Computed values

gas-phase ion-pair formation e⁻ + TiMe2 → TiMe⁺ + CH3⁻ + e⁻ by r²SCAN-D4//ωB97X-D3(BJ) (remark: not checked against measurements) => 0 K thermochemical limit for the reaction 9.26 eV
gas-phase negative ion formation via e⁻ + GeH<sub>2</sub>Cl → GeHCl + H⁻ by r²SCAN-D4//ωB97X-D3(BJ) (remark: not checked against measurements) => 0 K thermochemical limit for the reaction 1.36 eV
the gas-phase dissociative electron attachment e⁻ + ZnMeF → ZnF + CH3⁻ by CCSD(T)//ωB97X-D3(BJ) (remark: not checked against measurements) => 0 K thermochemical limit for the reaction 3.29 eV
gas-phase ion-pair formation e⁻ + GeH3Et → GeH2Et⁺ + H⁻ + e⁻ by ωB97M-V//ωB97X-D3(BJ) (remark: not checked against measurements) => 0 K thermochemical limit for the reaction 9.92 eV
gas-phase negative ion formation via e⁻ + MoHF<sub>5</sub> → MoHF<sub>4</sub> + F⁻ by r²SCAN-D4//ωB97X-D3(BJ) (remark: not checked against measurements) => 0 K thermochemical limit for the reaction 0.52 eV
the gas-phase dissociative electron attachment e⁻ + SiPhF3 → SiPhF2⁻ + F by ωB97M-V//ωB97X-D3(BJ) (remark: not checked against measurements) => 0 K thermochemical limit for the reaction 5.03 eV
gas-phase DEA reaction CH<sub>3</sub> + e⁻ → CH<sub>2</sub>⁻ + H by PBE0-D3(BJ)//ωB97X-D3(BJ) (remark: not checked against measurements) => 0 K thermochemical limit for the reaction 4.08 eV
gas-phase dissociative electron attachment e⁻ + AlCl2(OiPr) → AlCl(OiPr) + Cl⁻ by PBE0-D3(BJ)//ωB97X-D3(BJ) (remark: not checked against measurements) => 0 K thermochemical limit for the reaction 1.38 eV
gas-phase dissociative ionization e⁻ + GeMe3Cl → GeMe2Cl + CH3⁺ + 2 e⁻ by ωB97M-V//ωB97X-D3(BJ) (remark: not checked against measurements) => 0 K thermochemical limit for the reaction 13.14 eV
gas-phase ion-pair formation e⁻ + InBr3(py) → InBr3⁻ + pyridine⁺ + e⁻, py: pyridine by PBE0-D3(BJ)//ωB97X-D3(BJ) (remark: not checked against measurements) => 0 K thermochemical limit for the reaction 7.81 eV
the gas-phase ion-pair formation e⁻ + SbF2Cl → SbFCl⁺ + F⁻ + e⁻ by ωB97M-V//ωB97X-D3(BJ) (remark: not checked against measurements) => 0 K thermochemical limit for the reaction 9.89 eV
formation of LiCl⁻ and neutral LiCl by DEA to gaseous [LiCl]2 by B2GP-PLYP-D3(BJ)//ωB97X-D3(BJ) (remark: not checked against measurements) => 0 K thermochemical limit for the reaction 1.63 eV
gas-phase ion-pair formation e⁻ + HfMeF2 → HfMeF⁺ + F⁻ + e⁻ by ωB97M-V//ωB97X-D3(BJ) (remark: not checked against measurements) => 0 K thermochemical limit for the reaction 10.41 eV
gas-phase dissociative ionization e⁻ + Mo(cod)(CO)2 → Mo(CO)2 + cod⁺ + 2 e⁻, cod: 1,5-cyclooctadiene by r²SCAN-D4//ωB97X-D3(BJ) (remark: not checked against measurements; a ground state's spin is unsure) => 0 K thermochemical limit for the reaction 11.21 eV
gas-phase dissociative electron attachment e⁻ + HfCp(NMe2) → HfCp⁻ + NMe2 by r²SCAN-D4//ωB97X-D3(BJ) (remark: not checked against measurements) => 0 K thermochemical limit for the reaction 3.22 eV
reaction GeO(OH)<sub>2</sub>(g) + e⁻ → GeO(OH)⁻(g) + OH(g) by B2GP-PLYP-D3(BJ)//ωB97X-D3(BJ) (remark: not checked against measurements) => 0 K thermochemical limit for the reaction 0.93 eV